Computed values

PET-OMat-S (machine-learned potential) run on InGaAlSb3 (Imm2), +2% biaxial strain in the (100) plane finished: total energy per atom referenced to zero strain = 6.679 meV/atom, average in-plane stress (tensile positive) = 1.641 GPa